DFT results

crystalline IrNb on a-Al₂O₃, with 2 interfacial O atoms per nm²
functional: r2SCAN
remark: a learned potential made the glass; this method failed its lab check
effective work function: 4.554 eV

largely disordered NbTl on amorphous ZrO2 with 4.5 O/nm² between them
functional: r2SCAN
remark: a learned potential made the glass; this method failed its lab check
effective work function: 4.082 eV

crystalline Ag on a-Al₂O₃, with 4.5 interfacial O atoms per nm²
functional: r2SCAN
remark: a learned potential made the glass; this method failed its lab check
effective work function: 5.735 eV

largely disordered Y3Nb on amorphous ZrO2 with 4.5 O/nm² between them
functional: r2SCAN
remark: a learned potential made the glass; this method failed its lab check
effective work function: 3.478 eV

crystalline Os₃Zr on a-HfO₂, with 2 interfacial O atoms per nm²
functional: r2SCAN
remark: a learned potential made the glass; this method failed its lab check
effective work function: 4.388 eV

Zn₃Mo on a-HfO₂
functional: r2SCAN
remark: a learned potential made the glass; this method failed a lab check: effective work function on HfO₂
effective work function: 3.789 eV

crystalline Cr3Ni on amorphous ZrO2
functional: r2SCAN
remark: a learned potential made the glass; this method failed its lab check
effective work function: 3.997 eV

largely disordered Hf3Rh on amorphous Al2O3 with 4.5 O/nm² between them
functional: r2SCAN
remark: a learned potential made the glass; this method failed its lab check
effective work function: 3.665 eV

Nb₃Hf on a-ZrO₂
functional: r2SCAN
remark: a learned potential made the glass; this method failed a lab check: effective work function on HfO₂
effective work function: 3.883 eV

largely disordered AlZr on a-Al₂O₃, with 7 interfacial O atoms per nm²
functional: r2SCAN
remark: a learned potential made the glass; this method failed its lab check
effective work function: 3.685 eV

crystalline MoWC₂ on a-Al₂O₃, with 4.5 interfacial O atoms per nm²
functional: r2SCAN
remark: a learned potential made the glass; this method failed its lab check
effective work function: 4.404 eV

crystalline Nb₃Ru on a-HfO₂
functional: r2SCAN
remark: a learned potential made the glass; this method failed its lab check
effective work function: 3.976 eV